First-principles data

formula  symmetry  system  functional  remark  result  measured
InSnSb  P63mc  +2.4% uniaxial strain along [0001]  mBEEF  -  cell volume per atom 29.5 Å^3/atom  -
SnAs2Se4  R-3m  -  r²SCAN+rVV10  without LO-TO splitting  ω_max(Γ) 229 1/cm  -
Ti3NiPd2Ge3  Amm2  +1.5% uniaxial strain along [100]  DFT-r2SCAN  -  maximum first-shell bond length around palladium 3.050 angstrom; ⟨ε⊥⟩ -0.505 %  -
PdSi₂  Fm3̄m  at the lattice parameters of NiSi₂  HSE12+SOC  -  frequency of the lowest Γ-point optical mode (negative values denote imaginary frequencies) 374.3 1/cm  -
CuAlCl₄  C2  -  DFT-r2SCAN  -  relative permittivity εr (electronic contribution, averaged over directions) 2.878; isotropically averaged refractive index n(λ → ∞) 1.696  -
TaW₂C₂  Immm  -  DFT (LDA)  -  mean density of states in a window of roughly ±0.2 eV centred on EF 0.336 states/eV per atom  -
La₈AgAuAl₂  I4/mmm  -  DFT-HSE06  -  mean density of states in a window of roughly ±0.4 eV centred on EF 0.772 states/eV per atom  -
CuAgHgSnS4  I-4  +0.75% biaxial strain in the (001) plane  DFT (LDA)  -  calculated energy band gap 0.00 eV  -
ordered La₃N₂Se₀.₅S₀.₅  C2/m  -  DFT-r2SCAN  -  cell volume per atom 21.1 Å^3/atom  -
Ag₃SbTe₄  I4̄2m  -  MACE-MPA-0 (machine-learned potential)  -  frequency of the lowest Γ-point optical mode (negative values denote imaginary frequencies) 28.24 1/cm  -
ZrNi₂Si₂  I4/mmm  -  TM  -  mean density of states in a window of roughly ±0.2 eV centred on EF 0.591 states/eV per atom  -
AlGa₂  Fd3̄m  -  DFT-HSE06  doubtful: it includes the strain energy of another functional's geometry  formation energy per atom 0.21 eV per atom  -
MgCd2S3  P3m1  -3% biaxial strain in the (0001) plane, other dimensions held  DFT-HSE06  -  calculated smallest direct gap 2.612 eV  -
RuGa₂  Fddd  +2.25% isotropic strain within the (001) plane  WC  -  calculated energy band gap 0.26 eV  unstrained RuGa2 (Fddd): optical gap = 0.85 eV (298 K)
HfWSe2Te2  P-6m2  -  DFT (LDA)  doubtful: it relaxed to a cell whose proportions differ from the given one's by over 8%  cell volume per atom 22.5 Å^3/atom  -
Ge₂Bi₂S₅  P3̄m1  -  rVV10  without LO-TO splitting  ω_max(Γ) 261 1/cm  -